First-principles data

formula, symmetry, case, method, remark, highest phonon wavenumber at q = 0 (without LO–TO splitting) [cm^-1]
Mo₃Pt, "P2/m, No. 10", -, DFT-r2SCAN, without LO-TO splitting, 223
MoNiAl2, Fm-3m, +1% biaxial strain in the (001) plane, EAM (force field), without LO-TO splitting, 246
NbCu₃, "Pm3̄m, No. 221", -, rVV10, without LO-TO splitting, 189
MoNiAl, "P6̄m2, No. 187", -, EAM (force field), without LO-TO splitting, 280